Calculated properties

[r²SCAN] O vacancy with 2 added H atoms near the amorphous Al2O3/amorphous InGaZnO4 interface, distance from interface 2 into the amorphous Al2O3: 2.0 Å (remark: one site in one model; one charge is only metastable; the passivant doesn't stay bonded at the defect; includes a wider rearrangement of the stack; an unsure charge correction; its depth differs with its charge; the same calculation in HSE06 missed its lab check): trap energy ET − EV for the +4/+2 transition, with respect to the a-InGaZnO4 valence band = 1.70 eV
[transition-state theory on optB88-vdW//r2SCAN+rVV10] bare (110) face of molybdenum, reaction Mo(CO)6 → Mo(CO)5* + CO* at a full inhibitor layer of 1-octanethiol (bound by OctSH → C8H17S* + ½ H2; 5.9 per nm²), less one molecule per cell,, in-plane cell area 1.54 nm², pressure of the gas 10 Pa (remark: not checked against measurements; from a constrained structure, not a true saddle; the final products' energy is unknown; the reference layer relaxed to a lower form; the top may be a constrained point on the way into the layer; with estimated vibrations): log₁₀ of the net reaction rate per surface site (s⁻¹) at 150 °C, side reactions ignored = -44.8, log₁₀ of the net reaction rate per surface site (s⁻¹) at 250 °C, side reactions ignored = -36.3, log₁₀ of the net reaction rate per surface site (s⁻¹) at 350 °C, side reactions ignored = -30.5